Computed values

hexagonal MgSc$_{4}$C$_{2}$S (#187), point defect V$_\text{S}^{×}$, cell size N$_{atoms}$ = 32 / r²SCAN+rVV10 / mean density of states in a window of roughly ±0.4 eV centred on E$_{F}$: 0.549 states/eV per atom
orthorhombic Pd$_{3}$Ag$_{13}$ (#38), point defect Li$_\text{Pd}$ (next to 11 Ag and 1 Pd), 1/6 substitution / hybrid DFT (HSE06) / mean density of states in a window of roughly ±0.4 eV centred on E$_{F}$: 0.221 states/eV per atom
Hf2TiTe6 (P-3m1), Se substituting for Te (site 1 of 3), 1 in 24 / rVV10 / mean density of states in a window of roughly ±0.4 eV centred on E$_{F}$: 0.389 states/eV per atom
monoclinic Ti$_{5}$Ru$_{8}$Al$_{3}$ (#10), point defect Cd$_\text{Al}$ (site 2 of 2), 1/6 substitution / DFT (PBEsol) / mean density of states in a window of roughly ±0.4 eV centred on E$_{F}$: 0.497 states/eV per atom
monoclinic Y$_{5}$Ge$_{2}$O$_{12}$ (#12), point defect F$_\text{O}$ (site 3 of 4), 1/24 substitution / DFT (PBEsol) / mean density of states in a window of roughly ±0.4 eV centred on E$_{F}$: 0.571 states/eV per atom
α-WC, vanadium substitutional on W, 1/18 substitution / DFT (r2SCAN) / mean density of states in a window of roughly ±0.4 eV centred on E$_{F}$: 0.196 states/eV per atom
γ-Ti3O5 (C2/c), Ge substituting for O (site 1 of 3), 1 in 20 / DFT (PBEsol) (remark: doubtful: the average over energy may be far from the value at the Fermi level itself, and can even change the other way) / mean density of states in a window of roughly ±0.4 eV centred on E$_{F}$: 0.625 states/eV per atom
hexagonal IrCu$_{3}$ (#194), point defect V$_\text{Ir}^{×}$, cell size N$_{atoms}$ = 24 / optB88-vdW / mean density of states in a window of roughly ±0.4 eV centred on E$_{F}$: 0.817 states/eV per atom
orthorhombic Mo$_{4}$Ni$_{3}$ (#65), point defect Fe$_\text{Mo}$ (15-fold site), 1/16 substitution / v2-sregTM (remark: doubtful: the cells may be in different spin or electronic states, so their differences needn't come from the stated change) / mean density of states in a window of roughly ±0.4 eV centred on E$_{F}$: 1.075 states/eV per atom
trigonal Pt$_{3}$ZrTeSe$_{7}$ (#156) / r²SCAN+D3(BJ) / mean density of states in a window of roughly ±0.4 eV centred on E$_{F}$: 0.213 states/eV per atom
tetragonal TiTaW$_{2}$ (#99), point defect H$_\text{i}^{×}$, cell size N$_{atoms}$ = 32 / hybrid DFT (HSE06) / mean density of states in a window of roughly ±0.4 eV centred on E$_{F}$: 0.824 states/eV per atom
tetragonal Mn$_{2}$IrRhCo$_{2}$Al$_{2}$ (#115), point defect Co$_\text{Al}^{×}$, cell size N$_{atoms}$ = 32 / BEEF-vdW / mean density of states in a window of roughly ±0.4 eV centred on E$_{F}$: 0.649 states/eV per atom / spin polarisation near the Fermi level: 39.42 % / total magnetic moment per cell: 36.77 μ_B / maximum atom-resolved spin moment: 3.064 μ_B
monoclinic LaPtGe$_{2}$ (#11) / hybrid DFT (HSE06) / mean density of states in a window of roughly ±0.4 eV centred on E$_{F}$: 0.315 states/eV per atom
tetragonal NiCu$_{3}$ (#139), point defect Pd$_\text{Ni}$, 1/8 substitution / WC / mean density of states in a window of roughly ±0.4 eV centred on E$_{F}$: 0.587 states/eV per atom
monoclinic Ca$_{6}$Mg$_{5}$Al (#12), point defect V$_\text{Ca}^{×}$ (next to 1 Al, 6 Ca and 7 Mg), cell size N$_{atoms}$ = 24 / HISS / mean density of states in a window of roughly ±0.4 eV centred on E$_{F}$: 0.580 states/eV per atom
Y2Ni4ZnAs3 (P-4m2) / DFT (r2SCAN) / mean density of states in a window of roughly ±0.4 eV centred on E$_{F}$: 0.529 states/eV per atom